According to r2SCAN+U, orthorhombic CuYO₃ [Pnma] has a magnetic moment of 0.00 μB per atom.